First-principles data

## Co4Al4Si3Ge (I4mm)
SevenNet-l3i5 (machine-learned potential) results
ΔEf: -0.5 eV atom⁻¹